Simulation summary

[ωB97M-V//ωB97X-D3(BJ)] gas-phase dissociative electron attachment e⁻ + HiPr-amd → CH3CHNHC(CH3)NCH(CH3)2⁻ + CH3, parent molecule: N,N'-diisopropylacetamidine (remark: not checked against measurements): thermochemical threshold energy at 0 K = 3.27 eV
[r2SCAN on r2SCAN+rVV10 geometries] amorphous SiO2 with 4.1 Si-CH3 per nm², N atom (in a molecule with no bond to the surface; bonded to H, N and C; donating an H bond to O) of intact adsorbed benzotriazole, coverage 0.69 per nm² (remark: one small patch, and a learned potential made the glass): Bader charge of N (ground state) = -0.92 e, Bader charge of N (with the core hole, counting its charge) = -0.99 e, adsorbate's gain of Bader electrons with the core hole (which overstates the charge transfer) = 0.08
[optB88-vdW//rev-vdW-DF2] the reaction Ru(cyclo[CH2CHCHCHCHCH])* → Ru* + cyclo[CH2CHCHCHCHCH]* on Ru(0001) precovered with 9.8 O per nm², 1.02 nm² cell (remark: the same calculation in rev-vdW-DF2 missed its lab check on clean surfaces' barriers; the layer rearranges into a higher form than its reference, and a lower one may exist; an adsorbed state may be short-lived; the barrier may be too high, as the path starts above the reactants' lowest state; DFT didn't follow the whole path): reverse activation barrier from the separately adsorbed products = 1.88 eV
[rev-vdW-DF2//r2SCAN+rVV10] Si0.5Ge0.5(100)-(2×1), with one Cl on each dimer atom, etch step (*Ge)(*Si)SiCl2 + Cl(g) → (*Si)SiCl3 + *Ge• (Cl• breaking the Si-Ge back bond, from the Si side; once the site has reacted with 1 Cl2), 1.22 nm² cell (remark: r2SCAN+rVV10 missed its lab check on barriers; includes the strain of a crowded layer; its electronic state is in doubt; one random arrangement of the alloy; semilocal DFT tends to lower or remove radicals' barriers; the saddle covers only a later part of the step): activation barrier (from the start of the path) = 0.00 eV, overall barrier (largest rise from any state to a later one) = 0.00 eV
[transition-state theory on r2SCAN+rVV10 (no better than guessing on published processes)] Si0.5Ge0.5(100)-(2×1), with one Cl on each dimer atom versus amorphous SiO2 with 4.1 OH per nm², initial uptake of PCl3 with no inhibitor, p_precursor = 10 Pa (remark: this method missed its lab check on sticking probabilities; first steps on ideal surfaces, not a film's selectivity; one patch of a glass that a learned potential made; the limits are for a further step that takes 1 s or no time; the slab has a lower form; this approach missed its lab check on selectivity): lower limit of log10 of the uptake rate on Cl-terminated SiGe over that on SiO2 (400 °C) = -12.8, lower limit of log10 of the uptake rate on Cl-terminated SiGe over that on SiO2 (500 °C) = -12.9, lower limit of log10 of the uptake rate on Cl-terminated SiGe over that on SiO2 (600 °C) = -13.0, upper limit of log10 of the uptake rate on Cl-terminated SiGe over that on SiO2 (400 °C) = -7.4, upper limit of log10 of the uptake rate on Cl-terminated SiGe over that on SiO2 (500 °C) = -6.5, upper limit of log10 of the uptake rate on Cl-terminated SiGe over that on SiO2 (600 °C) = -5.8
[hybrid DFT (HSE06)] La₄CoCd [No. 216], r2SCAN lattice parameters and atomic positions: product ρλ of resistivity and mean free path (constant mean free path) = 43.9 ×10⁻¹⁶ Ω m²
[transition-state theory on r2SCAN+rVV10] H-terminated Ge(100)-(2×1), one H per surface dimer atom, SiH4 adsorbed, cell footprint 1.28 nm² (remark: not checked against measurements): Arrhenius activation energy of molecular desorption (250 °C) = 0.10 eV, log10 of the prefactor of molecular desorption in s⁻¹ (250 °C) = 13.8, log10 of the rate constant of molecular desorption in s⁻¹ (150 °C) = 12.6, log10 of the rate constant of molecular desorption in s⁻¹ (250 °C) = 12.9, log10 of the rate constant of molecular desorption in s⁻¹ (350 °C) = 13.0, log10 of the rate constant of molecular desorption in s⁻¹ (450 °C) = 13.1
[r2SCAN+rVV10//rev-vdW-DF2] SiI3N(C(CH3)(NCH3))(CH3) adsorbed on Si-terminated IrSi(011) (axes b < a < c) (remark: the same calculation in rev-vdW-DF2 missed its lab check; a lower, chelated state may have been missed): adsorption energy (negative if bound) = -1.76 eV, formation energy (against CH4(g), NH3(g), SiH4(g), HI(g) and H2(g)) = 0.57 eV
[DFT (r2SCAN)] bcc-Mo(110)/4-monolayer bcc-W(110)/bcc-Mo(110) stack, bottom layer first, strain at most 0.4%, close-packed rows parallel (remark: an idealized interface): interlayer spacing (between the W and the upper Mo) = 2.24 Å, shortest W-Mo distance (between the W and the upper Mo) = 2.74 Å
[DFT (r2SCAN)] InGaZnO4 [P2/m], Sn on Ga's site next to interstitial O, with its cations ordered, in its lowest form at each charge (remark: not checked against measurements): relaxation volume (charge -1, Fermi level at the valence band top) = 17.1 Å³, relaxation volume (charge -1, Fermi level at the conduction band bottom) = 13.9 Å³, slope of the formation energy with tensile biaxial strain in the (001) plane (charge -1, Fermi level at the valence band top) = -281 meV/%, slope of the formation energy with tensile strain under uniaxial stress along [100] (charge -1, Fermi level at the valence band top) = -76 meV/%
[LDA on rescaled PBEsol geometries] NiAl [Pm-3m], (201) surface, unreconstructed, vicinal to Al-ended (100), second lowest-energy edge termination in PBEsol at midway chemical potentials, whose least coordinated atom is Al with 6 neighbours, with 0.5 more Al atoms per period than the crystal and its terraces would have (remark: not checked against measurements): surface energy (chemical potentials midway between the pure elements' limits) = 2.6 J/m2
[PBE0-D3(BJ)//ωB97X-D3(BJ)] gas-phase dissociative ionization e⁻ + RhCp(CO)(SMe2) → RhCp(SMe2)⁺ + CO + 2 e⁻ (remark: not checked against measurements): thermochemical threshold energy at 0 K = 8.20 eV
[r2SCAN with HSE06 band edges] alpha-Si3N4 [P31c], Se on N's site, on the 6c site with 3 Si neighbours at a mean 1.73 Å (remark: the host's gap may be too narrow; this method missed its lab check): transition level above valence band (+1/-1) = 4.25 eV, transition level below conduction band (+1/-1) = 1.88 eV
[r2SCAN+rVV10] polar orthorhombic (Pca21) HfO2 with Al on 6.25% of the cation sites and compensating vacancies on 1.56% of the O sites, with the dopants filling adjacent cation planes in turn, normal to the polar phase's c axis, stress-free, Hf30Al2O63 cell, single domain, axis 1 the long one and 3 along the polarization as counted from fluorite (remark: not checked against measurements): piezoelectric constant e33 = -1.42 C/m², piezoelectric constant e31 = -1.95 C/m², piezoelectric constant e32 = -1.37 C/m², piezoelectric constant e15 = -0.32 C/m², piezoelectric constant e24 = 0.57 C/m²
[harmonic transition-state theory on rev-vdW-DF2] CH₂N_ads → CH₂_ads + N_ads on silicon-terminated Mo₃Si(110) (remark: this method missed its lab check on barriers): log10 of the forward rate constant in s⁻¹ (200 °C) = -1.6, log10 of the forward rate constant in s⁻¹ (300 °C) = 1.1, log10 of the forward rate constant in s⁻¹ (400 °C) = 2.9, log10 of the backward rate constant in s⁻¹ (300 °C, per site at unit coverages) = 3.6
[ωB97M-V//ωB97X-D3(BJ)] breakup of the loosely bound anionic complex CH₂FBr⁻ into free H⁻ and neutral CHFBr in vacuum (remark: not checked against measurements): dissociation energy at 0 K = 4.10 eV
[rev-vdW-DF2] AlH₃(N(CH₃)₃)* → AlH₂(N(CH₃)₃)* + H* on Al/Ir-terminated IrAl(110) (remark: this method missed its lab check; it probably has a faster way to split): activation barrier from the adsorbed reactant = 0.16 eV, energy of the transition state relative to the gas-phase reactant = -3.50 eV
[optB88-vdW//rev-vdW-DF2] the reaction Ti(N(CH3)2)(NH2)* → Ti(HN(CH3)2)(NH)* on N/Ti-terminated TiN(100) (remark: this method puts whole depositions too far uphill): reaction energy (each species adsorbed separately) = 1.23 eV
[r2SCAN+rVV10] one Pt atom on free-standing pristine monolayer 1T-TiS2, where it lands: Bader charge of Pt = -0.06 e, Hirshfeld moment of Pt = 0.00 μB, net spin moment = 0 μB, shortest Pt-S distance = 2.26 Å, shortest Pt-Ti distance = 2.76 Å
[hybrid DFT (HSE06)] GaAl7N8 [Cm], P on N's site, an ordered alloy, on the 2a site with 3 Al + 1 Ga neighbours at a mean 1.91 Å (remark: an unsure finite-size correction; the host's gap may be too narrow): transition level above valence band (+6/+1) = 0.32 eV, transition level below conduction band (+6/+1) = 4.91 eV
[PBEsol ΔSCF on r2SCAN+rVV10 geometries] bare RuAl(110), C atom (bonded to 3 H and N; one of 6 alike) of intact adsorbed HfCp(NMe2)3, coverage 1.00 per nm² (remark: not checked against measurements; partly dissociated, with a bond stretched by over 18%; at best metastable, as a reacted form is lower): core-level C 1s binding-energy shift (relative to C bonded to 3 H and N in gaseous HfCp(NMe2)3, after adding the adsorbate-free surface's work function) = -0.50 eV
[ωB97M-V//ωB97X-D3(BJ)] gas-phase dissociation AlH(SMe) → AlH + SMe (remark: not checked against measurements): bond dissociation energy at 0 K = 2.23 eV
[optB88-vdW//PBE0-D3(BJ)] gas-phase reaction [CH3][N]1[SiH]2[N]([CH3])[C]12[CH3] → [CH3][N]1[SiH]2[N][C]12[CH3] + CH3: reaction enthalpy at 298 K = 272.8 kJ/mol
[r2SCAN-D4//ωB97X-D3(BJ)] gas-phase dissociative electron attachment e⁻ + Nb(NtBu) → Nb⁻ + NtBu (remark: not checked against measurements; an atom's spin-orbit lowering may be too small): thermochemical threshold energy at 0 K = 4.61 eV
[ωB97M-V/C-PCM//B3LYP-D4] OH⁻-induced rupture of the Si–C bond of Si(OH)₃-CH₂SiH₃ (a molecular model of SiC or SiCO) in aqueous media, 4 added explicit waters, c(etchant) = 1 mol/L, along the associative path (remark: this method missed its lab check; B3LYP-D4 and ωB97M-V disagree, so the saddle may be misplaced): Gibbs energy barrier at 25 °C (largest rise from the reactants or any minimum reached first) = 100.9 kJ/mol, log10 of the Eyring rate per bond in s⁻¹ (25 °C, 1 mol/L of etchant) = -4.9
[rev-vdW-DF2] clean Cu(111) single-crystal surface, ordered monolayer of the alkyne C14H26 (R-C≡CH → RCC* + ½ H2, R = dodecyl), 4.55 molecules/nm², 1 per cell (remark: not checked against measurements): reaction energy per molecule (from the uncoated surface and the gas, negative if favourable) = -1.62 eV, reaction energy per area (from the uncoated surface and the gas, negative if favourable) = -7.4 eV/nm², work function of the uncoated surface = 5.06 eV
[ωB97M-V//ωB97X-D3(BJ)] gaseous Cr(O)H2, name: dihydridooxochromium (remark: not checked against measurements): adiabatic ionization energy (the cation is rearranged) = 8.01 eV
[PBE0-D3(BJ)//ωB97X-D3(BJ)] reaction Ga(OAc)₂(g) + e⁻ → Ga(OAc)⁺(g) + OAc(g) + 2e⁻ (remark: not checked against measurements): thermochemical threshold energy at 0 K = 11.05 eV
[scalar-relativistic ωB97M-V] scandium–tantalum neutral-atom pair in isolation, lowest-energy electronic solution found, head-on encounter, energy as E_CM (remark: not checked against measurements): distance of closest approach (at 300 eV) = 0.839 Å, distance of closest approach (at 1000 eV) = 0.613 Å, distance of closest approach (at 3000 eV) = 0.438 Å
[vdW-DF2] atomic Cl adsorbed on bare RuO2(110), coverage 0.85 per nm²: shortest bond from adsorbate Cl to surface Ru = 2.34 Å
[RPBE on rescaled PBEsol geometries] Fe [Im-3m], cleavage through a sheet of Sb on Fe sites in the (110) plane, 4.55 Sb per nm² or 1 per 4 primitive cells of the plane, neutral cell, cut between atomic planes 1.97 Å apart (remark: not checked against measurements): change in the rigid work of separation per Sb atom (from the pure crystal's) = -1.62 eV, peak traction (in rigid separation, estimated at PBEsol's peak opening) = 24.3 GPa, relative change in the peak traction (from the pure crystal's, estimated at PBEsol's peak opening) = -19.6 %
[DD-RSH-CAM] ZrO2 [Pca21], S on O's site, on the 4a site with 3 Zr + 1 O neighbours at a mean 2.23 Å: zero phonon line (hole capture at charge -1) = 5.74 eV, relaxation energy (hole capture at charge -1) = 1.11 eV, mean phonon energy (hole capture at charge -1) = 58 meV, classical barrier to nonradiative capture (hole capture at charge -1) = 4.82 eV, emission peak if radiative (hole capture at charge -1) = 4.63 eV, emission width at 300 K (hole capture at charge -1) = 0.66 eV